Computed values

When orthorhombic CoBi$_{2}$O$_{4}$ in Fddd, No. 70 is calculated with DFT-r2SCAN, the ΔE$_{f}$ is -1.11 eV/atom.

When orthorhombic ordered Ge$_{0.5}$Si$_{0.5}$Se$_{2}$ in I222, No. 23 is calculated with r²SCAN+rVV10, the ΔE$_{f}$ is -0.37 eV/atom.